{"formula": "polar orthorhombic HfO2 (space group 29) with cation-site Gd at 12.5% and compensating O vacancies on 3.12% of the O sublattice", "case": "ε = -2% (biaxial), (001) film, Hf28Gd4O62 SQS supercell, uniform P reversal along the tetragonal-mediated path", "xc": "PBEsol", "remark": "the same calculation in r2SCAN+rVV10 missed its lab check; real films switch at far lower fields", "E_c,int from the path's maximum slope, forward direction [MV/cm]": 8.3, "intrinsic coercive field from the maximum slope of the switching path, backward [MV/cm]": 2.9}
{"formula": "amorphous indium-zinc oxide (5:1 In:Zn)", "case": "Zn atom (bonded to 3 O; to 4 O without the defect; 1.87 Å from the defect) at an O vacancy (charge 0; the missing O was bonded to 2 In and 2 Zn; nearest metals In at 1.6 Å, Zn at 1.9 Å, In at 2.2 Å, Zn at 2.7 Å and In at 3.8 Å)", "xc": "LAK on r2SCAN geometries", "remark": "such values missed their lab check; a learned potential made the glass; it may ionize in a larger cell", "electric quadrupole interaction constant C_Q(⁶⁷Zn) [MHz]": 15.4}
{"formula": "alpha-Al2O3", "sg": "R-3c", "case": "Si_Al-Hf_Al associate, lowest-energy configuration for each charge state", "xc": "DD-r2SCAN", "remark": "not checked against measurements", "lowest of the three principal elastic dipole components, charge -2, Fermi level pinned to the VBM (positive = lattice dilation) [eV]": 16.6, "middle of the three eigenvalues of the elastic dipole P, charge state q = -2, Fermi level pinned at the VBM, P > 0 for expansion [eV]": 60.0, "P_max(q = -2, E_F = E_VBM), largest eigenvalue of the elastic dipole tensor (positive = expansion) [eV]": 60.0}
{"formula": "a free-standing (001) film of 6 cation layers cut from polar orthorhombic (Pca21) HfO2", "case": "polar axis c, at -3% biaxial strain, with 1 × (OH⁻ added on the positive face and H⁺ added on the negative face) per 25 Å² cell", "xc": "LDA on r2SCAN+rVV10 geometries", "remark": "not checked against measurements; rough, as the bare film leaves this phase", "reaction energy ΔE per +/− charge pair deposited on the surfaces of the adsorbate-free slab, with H2O as reactant (negative if downhill) [eV]": -1.246}
{"formula": "gas-phase dissociative ionization e⁻ + Co(allyl)(CO)2 → Co(CO)2 + allyl⁺ + 2 e⁻", "xc": "CCSD(T)//ωB97X-D3(BJ)", "remark": "not checked against measurements; some of this molecule's thresholds have a large triples correction", "thermodynamic threshold energy at 0 K [eV]": 11.18}
{"formula": "amorphous multicomponent oxide with In, Ga and Zn cations in a mole ratio of 4:1:1", "case": "O atom (bonded to 3 In and 1 Zn; 3.33 Å from the defect) at an O vacancy holding two H (charge +2; as one H on metal and a hydroxyl; the missing O was bonded to 3 In; nearest metals In at 2.1 Å, In at 2.1 Å, In at 2.2 Å, In at 3.0 Å and In at 3.5 Å)", "xc": "r2SCAN", "remark": "such values missed their lab check; a learned potential made the glass; the structure isn't a minimum in HSE06", "C_Q (e²qQ/h) of ¹⁷O [MHz]": -2.92, "EFG asymmetry parameter η": 0.24}
{"formula": "Ba-Ta co-doped Pbcn ZrO2 (6.25 cat.% Ba, 12.5 cat.% Ta)", "case": "no applied stress, one SQS realization with cell contents Zr26Ta4Ba2O64", "xc": "r2SCAN", "remark": "not checked against measurements", "min(a_pc, b_pc, c_pc) [Å]": 4.998, "middle pseudocubic lattice parameter [Å]": 5.259, "longest edge of the pseudocubic cell [Å]": 5.700}
{"formula": "the reaction CH3NCH* → CH3NC* + H* on Al/Ru-terminated RuAl(110)", "xc": "harmonic transition-state theory on r2SCAN+rVV10//rev-vdW-DF2", "remark": "the same calculation in rev-vdW-DF2 missed its lab check on barriers; the slab's lower magnetic state isn't used", "log10(k_1/s⁻¹), forward step, T = 200 °C": 8.8, "log10(k_1/s⁻¹), forward step, T = 300 °C": 9.9, "log10(k_1/s⁻¹), forward step, T = 400 °C": 10.6, "base-10 logarithm of the per-site reverse rate constant in s⁻¹ at 300 °C and unit coverages": 6.1}
{"formula": "wurtzite ZnS with Ca on 25% of the cation sites", "case": "stress-free, one quasi-random Zn36Ca12S48 cell, single domain", "xc": "PBEsol", "remark": "not checked against measurements", "stiffness matrix element C11 [GPa]": 72, "stiffness matrix element C12 [GPa]": 37, "stiffness matrix element C13 [GPa]": 34, "stiffness matrix element C33 [GPa]": 77, "stiffness matrix element C44 [GPa]": 18}
{"formula": "amorphous In-Ga oxide (In:Ga = 1:1)", "case": "In atom (bonded to 5 O; 3.36 Å from the defect) at an O vacancy (charge 0; the missing O was bonded to 3 Ga; nearest metals Ga at 1.5 Å, Ga at 1.6 Å, Ga at 2.4 Å, In at 3.4 Å and Ga at 3.4 Å)", "xc": "r2SCAN", "remark": "such values missed their lab check, which had only other elements; a learned potential made the glass", "C_Q (e²qQ/h) of ¹¹⁵In [MHz]": 267, "EFG asymmetry parameter η": 0.50}
{"formula": "the reaction Rh(cyclo[C(CHCH3)CHCHCHCH])(chd)* → Rh(chd)* + cyclo[C(CHCH3)CHCHCHCH]* on Rh(100)", "case": "chd: 1,3-cyclohexadiene", "xc": "rev-vdW-DF2", "remark": "this method missed its lab check; a bond is so stretched that an adsorbate may be little more than its pieces; an adsorbate's ring lies on the surface, and has nearly left its metal; the barrier may be far too high, as the path may not begin at the reactant's lowest pose; the path may not begin at the reactant's pose; DFT didn't follow the whole path", "E_TS − E_IS, with the adsorbed reactant as initial state [eV]": 0.48}
{"formula": "monoclinic ZrO2", "case": "S_O defect, charge -1, spin 1/2, on the O site with 3 Zr at a mean 2.09 Å, about C1 symmetry, nucleus: Zr with 7 O at 2.07 to 2.28 Å, 3.17 Å from the atom with the most spin", "xc": "DD-PBE0 on HSE06 geometries", "spin-up minus spin-down electron count in the atom's Voronoi cell [electrons]": 0.169}
{"formula": "an α-In2Se3-type monolayer of AlInTe3 (Te-Al-Te-In-Te from the bottom)", "case": "the polar form is the one with its fourfold metal below, in the reversed form with its fourfold metal above, on the polar form's lattice", "xc": "r2SCAN+rVV10", "remark": "not checked against measurements", "total energy minus that of the polar structure [meV per 5-atom cell]": 71.00, "step in the planar-averaged electrostatic potential, upper vacuum minus lower [V]": 1.179}
{"formula": "Co(Me-amd)2 adsorbed on Si-terminated CoSi2(111) precovered with 8.1 Cl per nm²", "case": "1.49 nm² cell, Me-amd: N,N'-dimethylacetamidinate", "xc": "r2SCAN+rVV10//rev-vdW-DF2", "remark": "the same calculation in rev-vdW-DF2 missed its lab check on clean surfaces; the surface itself rearranges; includes a transfer of charge that depends on the cell, and is probably overstated; may be bound too weakly, as this method favours another spin; it binds differently on the clean surface", "ΔΔE_ads vs. clean surface (positive = weaker binding) [eV]": 2.14}
{"formula": "diffusion of the interstitial C along the coincidence interface of RuAl(110) with Ti(0001)", "case": "10:18 coincidence cell, rotation angle 5.3°, Ti strained by -2.2% and -4.2%", "xc": "PBEsol", "remark": "the same calculation in r2SCAN missed its lab check; an idealized interface; the defect probably lies lower away from the interface", "E_seg relative to the same defect in bulk RuAl (negative = bound) [eV]": -1.65}
{"formula": "hydrogenated amorphous silicon carbonitride (a-SiCN:H, 21 at.% H, Si46N32C26H28 cell)", "case": "reaction Si-N + H2 → Si-H + H-N of one molecule with one Si-N bond, at one 1.81 Å bond picked as typical, with the attacked Si bonded to 3 N and 1 C, and the leaving N to 3 Si at angles of 113° and 121° to the bond, at the transition state", "xc": "r2SCAN+rVV10", "remark": "the glass is a bond-switching model; other bonds change too", "Bader charge on Si at the site of attack [e]": 2.97, "atoms-in-molecules (AIM) net charge of the leaving nitrogen [e]": -2.12, "Bader charge of the molecule's attacking hydrogen [e]": -0.49, "Bader effective charge of the H atom that undergoes transfer [e]": 0.32}
{"formula": "ZB ZnS(110) at a coverage of 1 H2S per top-layer Zn (2/3 as H2S*, 1/3 as SH* + H*)", "case": "band of the rock of SH2 bonded to Zn (the lower in wavenumber of 2 such; 2 modes per cell) at the reacting site after the step S-H* + MoO2Cl2 → S-MoO2Cl* + HCl, simulation cell of 1.2 nm²", "xc": "PBEsol", "remark": "not checked against measurements; the product may have lower forms; rough, from few k-points", "IR intensity per cell summed over both in-plane directions [km/mol]": 25}
{"formula": "Ca-Si co-doped h-BN-like Al0.67Sc0.33N (2.08% Ca, 2.08% Si of cation sites), constrained to be planar", "case": "no applied stress, one SQS realization with cell contents Al30Sc16SiCaN48", "xc": "LDA", "remark": "not checked against measurements", "total energy difference with respect to the wurtzite phase [meV per formula unit]": 38.5}
{"formula": "TiI4-then-Si3H8 thermal ALD of TiSi2 on Si/Ti-terminated C54 TiSi2(131) (a < b < c)", "case": "doses: 10 Pa for 2 s then 100 Pa for 10 s, with 5 s purges", "xc": "a mean-field microkinetic model on RPBE//rev-vdW-DF2 (worse than guessing on published processes)", "remark": "this model missed its lab check; some by-products' volatility is assumed; near this end, etching may be this functional's error", "upper bound of the ALD temperature window, 50–400 °C scan [°C]": 350}
{"formula": "SiF3CH3(ads) → CH3(ads) + SiF3(ads) on HfSi(210) (Si termination, cell axes b < c < a)", "xc": "rev-vdW-DF2", "remark": "not checked against measurements", "reaction energy E_rxn, non-interacting separate adsorbates [eV]": 0.15}
{"formula": "amorphous indium-zinc oxide (1:2 In:Zn)", "case": "O atom (neighbours Zn at 1.97 Å (which has 4 O), Zn at 2.06 Å (5 O), In at 2.17 Å (6 O), Zn at 2.41 Å (4 O); 2.59 Å from the defect) at an O vacancy with one H 2.6 Å away (charge -1; as H on metal; the missing O was bonded to 2 In and 1 Zn; the metals nearest to the vacant site are Zn at 1.7 Å, In at 1.7 Å, In at 1.9 Å, In at 3.2 Å and Zn at 3.7 Å)", "xc": "r2SCAN", "remark": "not checked against measurements; a learned potential made the glass; metals trap two of the electrons, and in HSE06 such forms are almost never as stable as charge +1; without the cell's charged background, about 0.2 eV higher per unit of positive charge; with the core hole its sign may differ", "initial-state chemical shift of the O 1s binding energy from its mean in the defect-free film [eV]": -0.54, "initial-state chemical shift of the O 1s XPS binding energy from the same atom's defect-free value [eV]": -0.64}
{"formula": "attack of aqueous H2SO4 that severs the Zn–O bond of Zn(OH)(H2O)2–OZn(OH)(H2O)2 (a molecular model of indium, gallium, zinc or tin oxides such as IGZO or ITO)", "case": "microsolvated by 3 additional H2O, c(preassociated etchant) = 1 mol/L, entering ligand first adds to the metal center", "xc": "LC-ωPBE-D3(BJ)/SMD//B3LYP-D4", "remark": "this method missed its lab check; the change with temperature is unreliable; the metal has fewer neighbors than in many solids, so may react far more easily than its film; the metal may hold too few waters; ωB97M-V's barriers on metals are below measured ones; forms with a further bridge, which can be much lower, were left out", "lg(k/s⁻¹) per bond from Eyring theory at 80 °C and c(preassociated etchant) = 1 mol/L": 8.2}
{"formula": "hexagonal GaN", "case": "Li_i-Li_Ga associate, charge 0, spin 1/2, about Cs symmetry, nucleus: Ga with 4 N at 1.91 to 1.97 Å and 1 Li at 2.62 Å, 1.97 Å from the atom with the most spin, mean of 2 alike", "xc": "PBEsol on HSE06 geometries", "remark": "the isotropic part lacks core polarization", "gallium-69 contact hyperfine constant [MHz]": -57.2, "b(⁶⁹Ga) (axial hf term, A∥ = a + 2b) [MHz]": 2.05}
{"formula": "amorphous multicomponent oxide with In, Ga and Zn cations in a mole ratio of 2:3:1", "case": "O atom (bonded to 2 In and 2 Ga; to 2 In and 1 Ga without the defect; 2.81 Å from the defect) at an O vacancy with one H 2.5 Å away (charge -1; as H on metal; the missing O was bonded to 2 Ga and 1 Zn; the metals nearest to the vacant site are Ga at 1.4 Å, Zn at 1.6 Å, Ga at 2.9 Å, Ga at 3.4 Å and Zn at 3.4 Å)", "xc": "r2SCAN", "remark": "such values missed their lab check; a learned potential made the glass; metals trap two of the electrons, and in HSE06 such forms are almost never as stable as charge +1", "C_Q (e²qQ/h) of ¹⁷O [MHz]": -2.39, "EFG asymmetry parameter η": 0.77}
{"formula": "gas-phase proton-transfer reaction WH2(CH3)4 + H2 → WH3(CH3)3 + CH4", "xc": "ωB97X-D3(BJ)", "activation entropy ΔS‡ at 298 K and 1 bar for the singlet pathway from isolated reactants [J/(mol K)]": -135.1, "ZPE contribution to ΔH‡ relative to the separated reactants on the singlet surface [kJ mol⁻¹]": 19.8}
{"formula": "N dangling bond backed by two Si in which Se replaces the N, close to the interface of Si3N4 and the polar faces of Al0.25Ga0.75N", "case": "Si3N4/Al0.25Ga0.75N interface #2 (N-polar, (000-1)), 1.8 Å on the amorphous Si3N4 side", "xc": "TASK", "remark": "one site in one model; one charge is only metastable; the glass itself may hold the carrier; the same calculation in HSE06 missed its lab check", "trap energy E_T − E_V for the +2/+1 transition, with respect to the Al0.25Ga0.75N valence band [eV]": -0.04}
{"formula": "the aqueous oxidation of the Si-Ge bond of SiH(OH)2-GeH3 (a cluster model of SiGe) by H2O2 with HF", "case": "3 further explicit waters, etchant at 1 mol/L, its parts already together, multistep oxidation", "xc": "ωB97M-V/C-PCM//B3LYP-D4", "remark": "this method missed its lab check", "relative Gibbs energy of the pre-reactive complex (25 °C, separated reactants as zero) [kJ mol⁻¹]": 16.4, "activation free energy ΔG‡ from the isolated reactants to TS1 at 25 °C (H transfer with formation of the Si-O bond) [kJ mol⁻¹]": 65.3, "Gibbs energy change from the separated reactants to the first intermediate (adduct) at 25 °C [kJ mol⁻¹]": 65.2, "ΔG‡(TS2, H transfer) measured from the separated reactants at 25 °C [kJ mol⁻¹]": 65.3, "free energy of intermediate 2 (an adduct) with respect to the isolated reactants at 25 °C [kJ mol⁻¹]": 45.4, "Gibbs energy of the third transition state relative to the separated reactants (Ge-O forming, Si-Ge breaking, O-O breaking and H transfer, 25 °C) [kJ mol⁻¹]": 80.3}
{"formula": "IrAl", "sg": "Pm-3m", "case": "I_i defect, iodine in its most stable position, adjacent to 2 Al and 4 Ir, off-site displacement of host Al, uptake from HI with H2 evolution", "xc": "r2SCAN+rVV10 on rescaled r2SCAN geometries", "remark": "not checked against measurements; the real crystal is probably full of vacancies, unlike this ideal one; the small cell strains the interstitial, raising its energy", "E_sol (no ZPE) [eV]": 14.32, "energy of dissolution (r2SCAN ZPVE included) [eV]": 14.36}
{"formula": "(101)-oriented alpha-cristobalite SiO2 with a silanol number of 4.9 OH/nm2 (all single silanols)", "case": "reaction O-Sn(NMe2)2(OH)* + H2O → O-Sn(NMe2)(OH)2* + HNMe2 (co-reactant's ligand exchange; following O-H* + Sn(NMe2)4 → O-Sn(NMe2)3* + HNMe2 and then O-Sn(NMe2)3* + H2O → O-Sn(NMe2)2(OH)* + HNMe2; the grafted Sn is bonded to one O of the surface), simulation cell of area 1.63 nm²", "xc": "r2SCAN+rVV10", "highest occupied level of the slab relative to the vacuum level before the reaction [eV]": -5.57, "pre-reaction slab LUMO (vs. vacuum) [eV]": -2.01, "change in outward dipole moment per cell from the initial surface to the transition state [e Å]": 0.11}
{"formula": "an As dangling bond (backed by one As, one Ga and one In) with added NH2 near the interface of Al2O3 on As-terminated In0.5Ga0.5As(001)", "case": "0.9 Å into the In0.5Ga0.5As from interface 1, the upper As-terminated (001) face of In0.5Ga0.5As against Al2O3", "xc": "r2SCAN", "remark": "one site in one model; the carrier is trapped on other atoms nearby; the site was built around H, so may be tight; a lower structure may be missing; the passivant also bonds to other atoms; its depth differs with its charge; not checked against measurements", "NH2 binding energy (positive = bound) vs. the free radical, charge state 0 before and after [eV]": 2.90}
{"formula": "the aqueous cleavage of the Ti-N bond of TiF3-NHTi(OH)3 (a cluster model of the oxidised surface of a nitride of Ti) by OH⁻", "case": "3 further explicit waters, etchant at 1 mol/L, hydrolysis", "xc": "ωB97M-V/SMD//B3LYP-D4", "remark": "this method missed its lab check; includes the metal's uptake of water; the metal may hold too few waters; forms with a further bridge, which can be much lower, were left out", "relative Gibbs energy of the pre-reactive complex (25 °C, separated reactants as zero) [kJ mol⁻¹]": -147.5, "G(product complex) − G(separated reactants) at 25 °C [kJ mol⁻¹]": -193.1}
{"formula": "cubic Y2O3", "case": "V_O-Ca_Y associate, defect charge +1, at the Y position coordinated by 6 oxygen atoms at 2.28 Å", "xc": "r2SCAN", "remark": "such values missed their lab check", "ΔE_B(O 1s) w.r.t. perfect bulk (initial-state approx., 1 atom, 3.7 Å from defect center) [eV]": 0.33, "ΔE_B(O 1s) w.r.t. perfect bulk (initial-state approx., 1 atom, 3.8 Å from defect center) [eV]": 0.28, "ΔE_B(O 1s) w.r.t. perfect bulk (initial-state approx., 1 atom, 4.4 Å from defect center) [eV]": 0.50, "ΔE_B(O 1s) w.r.t. perfect bulk (initial-state approx., 1 atom, 5.0 Å from defect center) [eV]": 0.52, "ΔE_B(O 1s) w.r.t. perfect bulk (initial-state approx., 1 atom, 5.3 Å from defect center) [eV]": 0.59}